Simulation summary

When ReMoW2S8 (#187) (sheared by +1.5% between the [1-100] and [0001] axes) is calculated with r²SCAN, the density of states within about 0.4 eV of the Fermi level is 0.205 states/eV per atom, the spin polarisation near the Fermi level is 45.72 % and the largest spin moment on one atom is 0.727 μB. We ran r²SCAN on HgNa2I4 (#82) (ε_biax = +2% in the (001) plane, all other strains zero) and found that its calculated smallest direct gap is 2.662 eV. We ran GGA-PBEsol on Mg3SeTe2 (#156) (remark: without LO-TO splitting) and found that its highest zone-center phonon is 312 cm-1. We ran r²SCAN on LaSi2 (P6/mmm) and found that its density of states within about 0.2 eV of the Fermi level is 0.697 states/eV per atom.